Relaxed structures from a DFT study of gaseous Y(NMe2)2(OH); name: bis(dimethylamido)(hydroxo)yttrium

They can include metastable forms and fragments. An ion may have rearranged or come apart. Learned potentials proposed many of the starting structures.

The neutral form of Y(NMe2)2(OH) (4 C, 13 H, 2 N, 1 O and 1 Y atoms, singlet), relaxed in ωB97X-D3(BJ):
21
pbc="F F F"
Y 0.664 0.601 -0.431
C 0.091 -1.138 -2.973
N -0.275 -0.963 -1.58
C -1.269 -1.931 -1.168
H -0.775 -1.014 -3.657
H 0.851 -0.393 -3.273
H 0.519 -2.142 -3.176
H -1.54 -1.789 -0.107
H -0.912 -2.976 -1.277
H -2.206 -1.851 -1.758
C 0.821 1.926 2.417
N 0.172 0.882 1.647
C -0.771 0.137 2.453
H 1.388 1.524 3.282
H 0.098 2.665 2.822
H 1.539 2.485 1.788
H -1.579 0.779 2.861
H -1.258 -0.656 1.856
H -0.288 -0.359 3.32
O 2.042 1.825 -1.311
H 2.688 2.388 -1.734

The cation of Y(NMe2)2(OH) (4 C, 13 H, 2 N, 1 O and 1 Y atoms, charge +1, doublet), relaxed in ωB97X-D3(BJ):
21
pbc="F F F"
Y 1.552 0.042 -0.031
C -1.314 -1.716 -0.785
N -0.112 -1.124 -1.311
C -0.038 -1.095 -2.751
H -1.435 -2.746 -1.166
H -1.308 -1.723 0.313
H -2.193 -1.141 -1.134
H 0.907 -0.648 -3.088
H -0.879 -0.498 -3.152
H -0.146 -2.115 -3.163
C -0.049 2.25 1.878
N 0.444 0.949 1.462
C 0.087 -0.122 2.377
H 0.349 2.538 2.868
H -1.152 2.265 1.943
H 0.26 3.017 1.152
H -1.005 -0.281 2.462
H 0.51 -1.102 2.035
H 0.487 0.03 3.397
O 2.337 1.261 -1.378
H 2.698 1.958 -1.929

The anion of Y(NMe2)2(OH) (4 C, 13 H, 2 N, 1 O and 1 Y atoms, charge -1, doublet), relaxed in ωB97X-D3(BJ):
21
pbc="F F F"
Y 1.431 0.016 -0.196
C 0.217 -1.287 -2.805
N -0.089 -0.978 -1.433
C -1.459 -1.279 -1.117
H -0.418 -0.721 -3.529
H 1.269 -1.036 -3.04
H 0.087 -2.367 -3.05
H -1.688 -1.006 -0.073
H -1.705 -2.36 -1.237
H -2.182 -0.724 -1.763
C 0.291 1.999 2.162
N 0.414 0.668 1.629
C -0.3 -0.296 2.424
H 0.696 2.089 3.197
H -0.767 2.348 2.211
H 0.843 2.717 1.531
H -1.396 -0.093 2.477
H -0.184 -1.315 2.004
H 0.062 -0.347 3.477
O 2.235 1.663 -1.149
H 2.643 2.309 -1.719

The neutral form of Y(NMe2)(OH) (2 C, 7 H, 1 N, 1 O and 1 Y atoms, doublet), relaxed in ωB97X-D3(BJ):
12
pbc="F F F"
Y -1.167 -1.566 0.837
C 0.914 0.816 0.138
N -0.181 -0.041 -0.279
C -0.58 0.267 -1.644
H 1.8 0.69 -0.504
H 0.637 1.881 0.103
H 1.212 0.583 1.165
H -1.41 -0.377 -1.969
H 0.244 0.113 -2.358
H -0.919 1.308 -1.75
O -0.463 -1.802 2.694
H -0.087 -1.873 3.567

The cation of Y(NMe2)(OH) (2 C, 7 H, 1 N, 1 O and 1 Y atoms, charge +1, singlet), relaxed in ωB97X-D3(BJ):
12
pbc="F F F"
Y 1.382 -0.862 -1.145
C 0.217 1.569 -0.404
N 0.017 0.17 -0.046
C -1.036 -0.029 0.938
H -0.672 2.018 -0.862
H 1.032 1.681 -1.158
H 0.52 2.184 0.451
H -0.81 0.503 1.869
H -1.134 -1.092 1.162
H -1.999 0.337 0.563
O 1.298 -2.779 -0.799
H 1.185 -3.701 -0.568

The anion of Y(NMe2)(OH) (2 C, 7 H, 1 N, 1 O and 1 Y atoms, charge -1, singlet), relaxed in ωB97X-D3(BJ):
12
pbc="F F F"
Y -0.073 -1.808 1.232
C 0.709 1.321 0.971
N 0.151 0.167 0.3
C -0.225 0.513 -1.052
H 1.612 1.706 0.461
H -0.008 2.161 1.027
H 0.999 1.075 2
H -0.649 -0.356 -1.568
H 0.636 0.867 -1.649
H -0.981 1.32 -1.083
O -0.902 -3.092 -0.117
H -1.268 -3.875 -0.521
